First-principles data

At the strained cells' levels (r2SCAN, without spin-orbit coupling) level, Cu2Al2SeS3 (space group C2) shows a holes' deformation potential of 0.6 eV.

According to strained cells' levels (r2SCAN, without spin-orbit coupling), MgGa2Te4 (space group I-4) has a holes' deformation potential of 1.2 eV.

At the strained cells' levels (r2SCAN, without spin-orbit coupling) level, GaAlAsP (space group R3m) shows a holes' deformation potential of 3.5 eV.

At the strained cells' levels (r2SCAN, without spin-orbit coupling) level, Ag2BeSiTe4 (space group I-42m) (temperature: 900, bands: hse06, carriers: holes, doping: 19) shows a holes' deformation potential of 2.5 eV.

At the strained cells' levels (r2SCAN, without spin-orbit coupling) level, CsK2Ag3As2 (space group R-3m) shows a holes' deformation potential of 1.5 eV.

According to strained cells' levels (r2SCAN, without spin-orbit coupling), NaBeAs (space group P63/mmc) has a holes' deformation potential of 3.2 eV.

At the strained cells' levels (r2SCAN, without spin-orbit coupling) level, chalcopyrite lithium indium telluride shows a holes' deformation potential of 1.1 eV.

At the strained cells' levels (r2SCAN, without spin-orbit coupling) level, B4 magnesium selenide shows a holes' deformation potential of 2.9 eV.

According to strained cells' levels (r2SCAN, without spin-orbit coupling), Cd2GeSiP4 (space group I-4) (temperature: 900, bands: hse06, carriers: holes, doping: 19) has a holes' deformation potential of 1.0 eV.

According to strained cells' levels (r2SCAN, without spin-orbit coupling), Na2MgGeO4 (space group Pc) has a holes' deformation potential of 2.5 eV.

At the strained cells' levels (r2SCAN, without spin-orbit coupling) level, BeCdGe2P4 (space group I-4) shows a holes' deformation potential of 2.5 eV.

At the strained cells' levels (r2SCAN, without spin-orbit coupling) level, Li2CdSnS4 (space group Pmn21) shows a holes' deformation potential of 1.7 eV.

According to strained cells' levels (r2SCAN, without spin-orbit coupling), Cu2Ga2Te3S (space group C2) has a holes' deformation potential of 2.0 eV.

According to strained cells' levels (r2SCAN, without spin-orbit coupling), ScSbS3 (space group P21/m) has a holes' deformation potential of 1.7 eV.

At the strained cells' levels (r2SCAN, without spin-orbit coupling) level, K2Mg3SiP4 (space group C222) shows a holes' deformation potential of 2.0 eV.

According to strained cells' levels (r2SCAN, without spin-orbit coupling), clinopyroxene MgGeO3 (space group C2/c) has a holes' deformation potential of 1.8 eV.

At the strained cells' levels (r2SCAN, without spin-orbit coupling) level, Cu2SiTe3 (space group Cc) (temperature: 600, bands: hse06, carriers: holes, doping: 19) shows a holes' deformation potential of 2.5 eV.

According to strained cells' levels (r2SCAN, without spin-orbit coupling), Sc2SnTe4 (space group Pnma) (temperature: 300, bands: hse06, carriers: holes, doping: 19) has a holes' deformation potential of 1.7 eV.

At the strained cells' levels (r2SCAN, without spin-orbit coupling) level, MgHgSe2 (space group Pmn21) shows a holes' deformation potential of 1.6 eV.

At the strained cells' levels (r2SCAN, without spin-orbit coupling) level, NaNbSe2 (space group P63/mmc) shows a holes' deformation potential of 2.2 eV.

According to strained cells' levels (r2SCAN, without spin-orbit coupling), Cu2SnBr6 (space group R-3) has a holes' deformation potential of 0.8 eV.

At the strained cells' levels (r2SCAN, without spin-orbit coupling) level, Cu2MgSiS4 (space group Pmn21) shows a holes' deformation potential of 0.7 eV.

According to strained cells' levels (r2SCAN, without spin-orbit coupling), Cu2BeSnTe4 (space group I-4) has a holes' deformation potential of 2.1 eV.

According to strained cells' levels (r2SCAN, without spin-orbit coupling), Sn2SiS6 (space group C2/c) has a holes' deformation potential of 1.2 eV.

At the strained cells' levels (r2SCAN, without spin-orbit coupling) level, La2OSe2 (space group P21/c) shows a holes' deformation potential of 2.7 eV.

According to strained cells' levels (r2SCAN, without spin-orbit coupling), Ba3SbBO3 (space group P63/mmc) has a holes' deformation potential of 2.0 eV.

According to strained cells' levels (r2SCAN, without spin-orbit coupling), Ag2ZnIn2S5 (space group C2221) (temperature: 900, bands: hse06, carriers: holes, doping: 19) has a holes' deformation potential of 2.3 eV.

According to strained cells' levels (r2SCAN, without spin-orbit coupling), Mg3CdO4 (space group Pmn21) has a holes' deformation potential of 2.9 eV.

According to strained cells' levels (r2SCAN, without spin-orbit coupling), rock-salt MgS (space group Fm-3m) has a holes' deformation potential of 1.4 eV.

At the strained cells' levels (r2SCAN, without spin-orbit coupling) level, GaAlN2 (space group P3m1) shows a holes' deformation potential of 3.4 eV.

According to strained cells' levels (r2SCAN, without spin-orbit coupling), Cu2Ga2TeSe3 (space group C2) has a holes' deformation potential of 2.0 eV.

According to strained cells' levels (r2SCAN, without spin-orbit coupling), NaInS2 (space group R-3m) has a holes' deformation potential of 2.1 eV.